{"compound": "Ga2Al2PSb3", "space_group": "Pmm2", "method": "GAM", "G_VRH [GPa]": 33.42, "Hill-averaged Young's modulus [GPa]": 81.44, "frequency of the highest optical mode at Γ in the computed cell [cm^-1]": 385.2, "VRH Poisson's ratio": 0.218, "empirically estimated Vickers hardness [GPa]": 5.047, "v_L (polycrystal) [km s⁻¹]": 4.623}
{"compound": "orthorhombic MgS", "space_group": "Pmmn, No. 59", "system": "substitutional Au impurity at the Mg site (Au_Mg) (site 2 of 2), 1 in 24", "method": "PET-OMat-S (machine-learned potential)", "substitutional energy [eV]": 3.3}
{"compound": "orthorhombic GaInBSb3", "space_group": "Imm2, No. 44", "system": "(100) facet, 4.1 Å film", "method": "PBEsol", "IP [eV]": 4.3}
{"compound": "rhombohedral InLi2RbCl6", "space_group": "R-3, No. 148", "system": "(11-20) facet, 9.6 Å film", "method": "PET-OMAD-S+D3(BJ) (machine-learned potential)", "specific surface energy [J m-2]": 0.3}